Simulation summary

Pd(100)|MgO|NiO|MgO at −0.7% strain by VASP (PBE+U) -> Φ 3.49 eV, E_ordering 80.6 meV, work per unit area to separate the interface into two free surfaces 0.678 J/m²
Au(100)|MgO|MgO|NiO at −0.5% strain by PBE+U -> Φ 4.20 eV, E_ordering 64.1 meV, stress in the film -2.01 N/m, work per unit area to separate the interface into two free surfaces 0.393 J/m²
Ag(100)|MgO|NiO|MgO at +0.25% strain by PBE+U -> Φ 3.04 eV, E_ordering 74.8 meV, stress in the film -1.24 N/m, work per unit area to separate the interface into two free surfaces 0.363 J/m²